r2SCAN meta-GGA run on Ag7Cu33(001) slab in P1 finished: surface energy per unit area = 1.36 J/m²
r2SCAN meta-GGA run on PdSrGe3 in I4mm, V_Sr (q = 0), Sr-rich conditions finished: formation energy = 3.48 eV
r2SCAN meta-GGA run on Nb3NiS6 in P6322 finished: density = 5.04 g/cm^3, signed distance to the hull of all other phases (positive above) = -9 meV/atom, cohesive energy E_c = 5.36 eV atom⁻¹, N(E_F) = 0.30 per eV per atom; vs experiment: density = 5.15 g/cm³ (X-ray)
r²SCAN+rVV10 run on rock-salt ZrP finished: density = 5.52 g/cm^3, cohesive energy E_c = 6.29 eV atom⁻¹, N(E_F) = 0.448 per eV per atom; vs experiment: density = 5.43 g/cm³ (α, X-ray)